| Crystal | Space group | Theory | Electron effective mass m* (in-plane) [mₑ] | Electron effective mass for density of states calculations [mₑ] | 300 K effective density of conduction-band states NC [per cm³] | Energy distance to the next-lowest conduction band with the same spin orientation [eV] | Hole effective mass mh* [mₑ] | Hole mass mh along the layers [mₑ] |
|---|---|---|---|---|---|---|---|---|
| MnAs4S7 | #12 | r2SCAN+rVV10 | 0.18 | 0.75 | 1.6e+19 | 0.02 | 1.6 | 1.6 |